Relaxed structures from a DFT study of these cases:
- off-center F on Al's site in NiAl (Pm-3m)
- interstitial F in NiAl (Pm-3m)
- off-center F on Ni's site in NiAl (Pm-3m)
- F at a vacancy of Ni near Ni on Al's site in NiAl (Pm-3m)

They can include metastable forms and reference structures, such as a clean host or a free molecule. Learned potentials proposed many of the starting structures, and made any amorphous part.

A periodic cell (Al107FNi108), relaxed in r2SCAN:
216
Lattice="8.5921 8.5921 8.5921 -8.5921 8.5921 -8.5921 -8.5921 -8.5921 8.5921" pbc="T T T"
Ni -5.765 5.753 -5.744
Al -7.119 7.147 -4.27
Al -4.289 10.031 -4.289
Ni -5.714 2.852 -2.852
Ni -2.86 5.726 -2.861
Ni -8.585 5.759 -2.908
Ni -5.752 8.614 -2.882
Ni -2.858 8.594 -2.859
Ni -2.856 11.463 -2.857
Ni -5.702 5.712 -2.842
Al -12.886 1.435 -1.437
Al -10.028 1.434 -1.432
Al -7.16 1.431 -1.432
Al -4.284 1.426 -1.421
Al -10.022 4.3 -1.442
Al -7.166 4.3 -1.439
Al -4.285 4.291 -1.425
Al -7.15 7.155 -1.425
Al -4.298 7.17 -1.437
Al -1.429 7.158 -1.43
Al -4.298 10.027 -1.436
Al -1.431 10.026 -1.43
Al -1.421 12.9 -1.416
Ni -11.461 0.01 0.004
Ni -8.598 0.002 -0.003
Ni -5.732 0.002 0.001
Ni -11.462 2.86 0.004
Ni -8.597 2.867 -0.004
Ni -5.737 2.873 -0.008
Ni -2.852 2.867 0.001
Ni -8.595 5.728 -0.008
Ni -5.724 5.725 0.002
Ni -2.866 5.734 -0.002
Ni -5.725 8.595 -0.001
Ni -2.864 8.592 -0.002
Ni -2.864 11.458 0.002
Ni 0.002 11.452 0.001
Ni -2.817 0.026 0.06
Ni 0.026 14.367 0.06
Al -10.024 -1.43 1.433
Al -4.302 -1.429 1.434
Al -15.736 -1.321 1.432
Al -12.944 1.433 1.435
Al -10.031 1.433 1.433
Al -7.171 1.44 1.427
Al -1.321 1.448 1.432
Al -4.321 1.459 1.411
Al 1.433 4.24 1.435
Al -10.029 4.298 1.427
Al -7.165 4.302 1.428
Al -4.29 4.294 1.434
Al -1.435 4.306 1.426
Al -7.161 7.16 1.431
Al -4.296 7.161 1.432
Al -1.43 7.16 1.433
Al 1.433 7.153 1.433
Al -4.296 10.024 1.431
Al -1.432 10.019 1.429
Al -1.429 12.882 1.434
Ni 1.392 1.392 1.466
Ni -2.839 2.827 2.848
Ni -2.839 -2.839 2.867
F -0.538 -0.538 2.859
Ni -14.267 -0.022 2.887
Ni -11.47 0.006 2.86
Ni -8.586 0.004 2.863
Ni -5.758 0.012 2.863
Ni -3.043 0.08 2.863
Ni -11.461 2.862 2.858
Ni -8.599 2.874 2.862
Ni -5.739 2.875 2.861
Ni -0.022 2.917 2.887
Ni 2.865 2.865 2.874
Ni -8.596 5.727 2.861
Ni -5.728 5.727 2.861
Ni -2.866 5.728 2.864
Ni 0.006 5.714 2.86
Ni -5.726 8.592 2.867
Ni -2.867 8.597 2.863
Ni 0.004 8.598 2.863
Ni 0.012 11.426 2.863
Ni -2.865 11.452 2.863
Ni 0.08 14.141 2.863
Al 1.392 1.392 4.172
Al -10.023 -4.297 4.296
Al -7.159 -4.296 4.296
Al -12.879 -1.437 4.303
Al -10.025 -1.428 4.292
Al -7.165 -1.432 4.296
Al -4.304 -1.43 4.293
Al -1.43 -1.43 4.31
Al -10.024 1.435 4.296
Al -7.171 1.442 4.301
Al -4.327 1.462 4.318
Al -1.445 1.473 4.322
Al -10.029 4.297 4.297
Al -7.164 4.301 4.296
Al -4.292 4.294 4.288
Al -1.437 4.305 4.303
Al 1.439 4.303 4.303
Al 4.291 4.291 4.294
Al -7.161 7.16 4.293
Al -4.297 7.161 4.296
Al -1.428 7.159 4.292
Al 1.435 7.16 4.296
Al 4.297 7.156 4.297
Al -4.296 10.025 4.296
Al -1.432 10.019 4.296
Al 1.442 10.013 4.301
Al -1.43 12.88 4.293
Al 1.462 12.857 4.318
Ni -8.585 -5.729 5.727
Ni -8.595 -2.861 5.723
Ni -5.727 -2.865 5.724
Ni -2.876 -2.876 5.731
Ni -8.592 0 5.732
Ni -5.736 -0.001 5.729
Ni -2.833 0.007 5.684
Ni 0.022 2.84 5.71
Ni 2.849 2.849 5.711
Ni -8.594 2.873 5.734
Ni -5.74 2.878 5.74
Ni -8.595 5.727 5.729
Ni -5.726 5.726 5.723
Ni -2.866 5.732 5.731
Ni 0.002 5.734 5.733
Ni 2.871 5.737 5.735
Ni 5.726 5.726 5.733
Ni -5.729 8.599 5.727
Ni -2.861 8.589 5.723
Ni 0 8.593 5.732
Ni 2.873 8.591 5.734
Ni 5.727 8.59 5.729
Ni -0.001 11.448 5.729
Ni -2.865 11.457 5.724
Ni 0.016 0.016 5.794
Ni -2.88 2.89 5.751
Al -7.151 7.155 7.148
Al -7.155 -7.155 7.201
Al -10.017 -4.297 7.162
Al -7.157 -4.293 7.155
Al -4.305 -4.305 7.166
Al -7.158 -1.436 7.16
Al -4.293 -1.43 7.15
Al -1.435 -1.435 7.158
Al -7.161 1.432 7.161
Al -4.292 1.426 7.153
Al -1.437 1.442 7.167
Al 1.442 1.442 7.166
Al -7.166 4.308 7.171
Al -4.301 4.307 7.167
Al -1.422 4.294 7.156
Al 1.435 4.295 7.156
Al 4.289 4.289 7.155
Al -4.297 7.167 7.162
Al -1.434 7.163 7.162
Al 1.434 7.161 7.162
Al 4.308 7.171 7.176
Al 7.156 7.156 7.16
Ni -8.585 -5.717 8.576
Ni -5.732 -5.732 8.593
Ni -8.582 -2.869 8.596
Ni -5.732 -2.87 8.597
Ni -2.867 -2.867 8.586
Ni -8.59 -0.006 8.589
Ni -5.725 -0.005 8.588
Ni -2.864 -0.002 8.584
Ni 0.001 0.001 8.579
Ni -5.719 2.855 8.584
Ni -2.867 2.868 8.594
Ni 0.003 2.868 8.591
Ni 2.867 2.867 8.598
Ni -5.725 5.74 8.593
Ni -2.858 5.727 8.59
Ni 0 5.728 8.59
Ni 2.866 5.728 8.594
Ni 5.714 5.714 8.589
Ni -5.717 8.599 8.576
Al -4.299 -4.299 10.025
Al -4.294 -1.437 10.019
Al -1.432 -1.432 10.021
Al -7.152 1.421 10.019
Al -4.291 1.427 10.02
Al -1.432 1.431 10.023
Al 1.43 1.43 10.025
Al -7.133 4.271 10.003
Al -4.298 4.302 10.026
Al -1.431 4.296 10.024
Al 1.432 4.296 10.023
Al 4.298 4.298 10.032
Al -4.286 7.157 10.018
Al 1.427 7.16 10.021
Al 7.154 7.154 10.008
Ni -5.73 -2.869 11.45
Ni -2.862 -2.862 11.457
Ni -5.718 -0.007 11.454
Ni -2.866 -0.004 11.453
Ni -0.002 -0.002 11.456
Ni -5.717 2.853 11.453
Ni -2.865 2.864 11.453
Ni 0 2.866 11.459
Ni 2.859 2.859 11.456
Ni -2.864 5.726 11.456
Ni 0.005 5.725 11.455
Ni 2.86 5.727 11.455
Al -1.431 -1.431 12.889
Al -4.291 1.428 12.888
Al -1.432 1.431 12.885
Al 1.43 1.43 12.89
Al -4.298 4.3 12.881
Al 4.296 4.296 12.882
Ni 0.002 0.002 14.327
Ni -2.866 2.866 14.315
Ni 2.86 2.86 14.317
Al -1.437 1.441 15.74
Ni -0.009 -0.009 17.089

A periodic cell (Al107FNi108), relaxed in r2SCAN:
216
Lattice="8.5921 8.5921 8.5921 -8.5921 8.5921 -8.5921 -8.5921 -8.5921 8.5921" pbc="T T T"
Ni -5.772 5.783 -5.753
F -8.144 8.549 -5.151
Al -7.156 4.298 -4.296
Al -7.157 7.144 -4.3
Ni -11.455 2.862 -2.862
Ni -8.587 2.873 -2.866
Ni -5.726 2.87 -2.865
Ni -5.715 5.727 -2.857
Ni -2.863 5.731 -2.865
Ni -8.603 5.775 -2.903
Ni -5.765 8.606 -2.918
Ni -5.734 11.438 -2.883
Ni -14.33 2.852 -2.85
Al -7.156 1.436 -1.437
Al -4.29 1.431 -1.429
Al -1.442 1.436 -1.437
Al -10.018 4.302 -1.436
Al -7.165 4.309 -1.44
Al -4.29 4.294 -1.428
Al -1.435 4.296 -1.431
Al -7.159 7.165 -1.431
Al -4.304 7.174 -1.443
Al -7.16 10.019 -1.438
Al -4.302 10.016 -1.445
Al -4.3 12.88 -1.44
Al -1.429 12.892 -1.428
Ni -2.841 0.01 0.027
Ni -2.852 2.849 0.013
Ni -14.306 2.875 -0.012
Ni -11.446 2.866 -0.002
Ni -8.585 2.867 -0.004
Ni -5.728 2.867 -0.005
Ni -0.028 2.877 -0.007
Ni -11.464 5.718 0.011
Ni -8.587 5.729 0.006
Ni -5.727 5.734 -0.004
Ni -2.873 5.743 -0.007
Ni -5.728 8.596 -0.001
Ni -2.863 8.594 -0.002
Ni -5.731 11.448 -0.009
Ni -2.871 11.445 -0.009
Ni 0.003 14.342 0.027
Al -1.423 -1.424 1.447
Al -15.759 -1.344 1.415
Al -10.015 1.436 1.424
Al -7.158 1.431 1.43
Al -4.294 1.435 1.426
Al -12.904 1.45 1.407
Al -12.884 4.293 1.436
Al -10.019 4.298 1.431
Al -7.155 4.298 1.43
Al -4.294 4.297 1.428
Al -1.447 4.312 1.42
Al -7.157 7.161 1.437
Al -4.298 7.165 1.431
Al -1.432 7.162 1.432
Al 1.431 7.154 1.434
Al -4.297 10.024 1.43
Al -1.431 10.022 1.431
Al 1.432 10.023 1.432
Al -1.445 12.873 1.418
Al -1.313 1.399 1.467
Ni -14.138 -0.007 2.808
Ni -2.848 2.846 2.841
Ni -0.011 14.243 2.845
Ni -11.426 0.002 2.85
Ni -8.598 0 2.861
Ni -5.711 0 2.86
Ni -2.889 0.006 2.861
Ni -14.311 2.854 2.861
Ni -11.445 2.863 2.857
Ni -8.591 2.868 2.862
Ni -5.726 2.865 2.858
Ni -0.032 2.954 2.875
Ni -11.453 5.728 2.868
Ni -8.588 5.726 2.864
Ni -5.725 5.73 2.865
Ni -2.873 5.736 2.864
Ni 0.004 5.716 2.858
Ni -5.724 8.596 2.868
Ni -2.868 8.594 2.865
Ni 0.003 8.591 2.864
Ni 2.865 8.587 2.864
Ni -5.729 11.452 2.869
Ni -2.87 11.452 2.863
Ni 0.002 11.466 2.861
Ni 2.862 11.465 2.862
Ni -2.856 14.323 2.854
Al 1.422 1.431 4.168
Al -12.898 -4.28 4.284
Al -10.02 -4.299 4.302
Al -7.158 -4.299 4.301
Al -1.474 -1.453 4.299
Al -12.877 -1.43 4.29
Al -10.016 -1.433 4.294
Al -7.157 -1.43 4.294
Al -4.304 -1.439 4.299
Al -12.869 1.432 4.291
Al -10.014 1.434 4.297
Al -7.158 1.43 4.294
Al -4.305 1.438 4.299
Al -1.479 1.455 4.305
Al -12.891 4.285 4.289
Al -10.023 4.295 4.296
Al -7.158 4.296 4.295
Al -4.294 4.293 4.287
Al -1.443 4.305 4.301
Al 1.438 4.299 4.296
Al -7.16 7.163 4.299
Al -4.298 7.165 4.301
Al -1.428 7.16 4.292
Al 1.434 7.158 4.294
Al 4.292 7.154 4.294
Al -4.297 10.024 4.301
Al -1.428 10.024 4.294
Al 1.434 10.026 4.294
Al 4.292 10.028 4.295
Al -1.441 12.879 4.3
Ni -8.587 -5.735 5.739
Ni -8.589 -2.861 5.726
Ni -5.731 -2.868 5.731
Ni -2.89 -2.886 5.741
Ni -11.446 -0.001 5.729
Ni -8.591 0 5.732
Ni -5.721 -0.001 5.73
Ni -2.839 -0.002 5.715
Ni 0.008 2.802 5.674
Ni -11.45 2.862 5.729
Ni -8.586 2.866 5.73
Ni -5.731 2.868 5.731
Ni -2.891 2.885 5.742
Ni -8.593 5.725 5.725
Ni -5.726 5.725 5.723
Ni -2.865 5.73 5.73
Ni 0.003 5.723 5.727
Ni 2.866 5.725 5.729
Ni 5.723 5.723 5.723
Ni -5.733 8.601 5.741
Ni -2.855 8.591 5.724
Ni 0.007 8.593 5.727
Ni 2.867 8.593 5.727
Ni 5.72 8.591 5.723
Ni 5.72 11.462 5.72
Ni -0.081 0.003 5.916
Al -1.419 4.283 7.148
Al 1.428 4.278 7.144
Al -7.161 -7.162 7.226
Al -7.165 -4.297 7.162
Al -4.305 -4.305 7.168
Al -1.459 -1.454 7.191
Al -10.02 -1.434 7.162
Al -7.156 -1.434 7.161
Al -4.299 -1.433 7.164
Al -10.02 1.432 7.16
Al -7.157 1.431 7.16
Al -4.297 1.429 7.162
Al -1.46 1.457 7.19
Al -7.164 4.303 7.164
Al -4.303 4.304 7.165
Al -7.154 7.154 7.152
Al -4.292 7.163 7.16
Al -1.425 7.158 7.155
Al 1.436 7.158 7.156
Al 4.301 7.164 7.165
Al 7.152 7.154 7.155
Al -4.288 10.022 7.158
Al -1.424 10.029 7.154
Ni -8.613 8.568 8.539
Ni -8.586 -2.868 8.595
Ni -5.737 -2.875 8.603
Ni -8.588 -0.005 8.59
Ni -5.729 -0.002 8.596
Ni -2.875 0.001 8.606
Ni -0.006 0.003 8.623
Ni -8.589 2.865 8.589
Ni -5.728 2.867 8.593
Ni -2.874 2.876 8.603
Ni 0.007 2.861 8.594
Ni -5.731 5.733 8.59
Ni -2.845 5.715 8.581
Ni 0.008 5.72 8.583
Ni 2.859 5.719 8.583
Ni 5.722 5.724 8.589
Ni -5.705 8.58 8.592
Ni -2.848 8.598 8.584
Ni 0.003 8.593 8.582
Ni 2.866 8.593 8.588
Ni -7.17 -7.16 9.999
Al -7.16 -4.356 10.021
Al -4.3 -1.437 10.027
Al -1.436 -1.434 10.034
Al -4.301 1.436 10.028
Al -1.438 1.438 10.035
Al 1.434 1.433 10.03
Al -7.155 4.296 10.014
Al -4.302 4.308 10.029
Al -1.425 4.293 10.024
Al 1.436 4.292 10.022
Al 4.293 4.291 10.02
Al -4.257 7.14 9.999
Al -1.417 7.154 10.016
Al 1.435 7.159 10.021
Al 4.292 7.154 10.017
Ni -5.733 -2.875 11.448
Ni -2.872 0.001 11.458
Ni 0 0.002 11.454
Ni -2.868 2.871 11.458
Ni 0.005 2.866 11.464
Ni -2.848 5.723 11.457
Ni 0.007 5.721 11.457
Ni 2.863 5.722 11.453
Al -1.43 -1.429 12.891
Al -1.433 1.432 12.89
Al 1.431 1.43 12.898
Al 4.292 4.291 12.888
Ni 0.004 0.005 14.337
